Computed values

According to HISS, the (0 0 1) facet of Ba4In2O (barium indium oxide) in I41/amd, tetragonal (7.6 Å slab) (remark: doubtful: it includes the strain energy of another functional's geometry) has a surface energy per unit area of 0.48 J/m2.
At the PET-MAD-S 1.6+D3(BJ) (machine-learned potential) level, a (1 0 0)-oriented CaBiS2Br surface in C2/m, monoclinic (13.2 Å slab) shows a surface energy per unit area of 0.49 J/m2.
According to DFT-HSE06, a (1 1 0)-oriented NaCl-type RaO surface (22.1 Å slab) has a surface energy per unit area of 0.67 J/m2.
At the PET-MAD-S 1.6 (machine-learned potential) level, the (100) surface of CaRh2Al2 in P4/mbm (11.1 Å film) shows a surface energy per unit area of 1.90 J/m2.
According to WC, the (1 0 0) facet of MgZrSb (magnesium zirconium antimonide) in P4/nmm, tetragonal (10.8 Å slab) (remark: doubtful: it includes the strain energy of another functional's geometry) has a surface energy per unit area of 1.28 J/m2.
At the SevenNet-l3i5 (machine-learned potential) level, the (110) surface of LaCoC2 in Amm2 (11.8 Å film) shows a surface energy per unit area of 1.25 J/m2.
According to r2SCAN+SOC, the (0 0 1) facet of Y2Al3Si2 (yttrium aluminum silicide) in C2/m, monoclinic (19.3 Å slab) has a surface energy per unit area of 1.25 J/m2.
At the optPBE-vdW level, the (1 1 0) facet of AuAlS2 (gold aluminum sulfide) in P2/c, monoclinic (12.6 Å slab) (remark: doubtful: it includes the strain energy of another functional's geometry) shows a surface energy per unit area of 0.70 J/m2.
At the DFT-HSE06 level, the (100) surface of BaMn2Bi2 in I4/mmm (6.8 Å film) (remark: not the ground state; doubtful: it includes the strain energy of another functional's geometry) shows a surface energy per unit area of 1.00 J/m2.
According to DFT-r2SCAN, the (1 0 0) facet of HoCo2Si2 (holmium cobalt silicide) in I4/mmm, tetragonal (3.8 Å slab) (remark: doubtful) has a surface energy per unit area of 2.17 J/m2.
According to DFT-r2SCAN, the (1 0 0) facet of Au-Ag compound Au3Ag5 in I-4m2, tetragonal (10.2 Å slab) has a surface energy per unit area of 1.03 J/m2.
According to DFT-PBEsol, the (1 0 0) facet of BaCrS2 (barium chromium sulfide) in P4/nmm, tetragonal (11.4 Å slab) has a surface energy per unit area of 0.66 J/m2.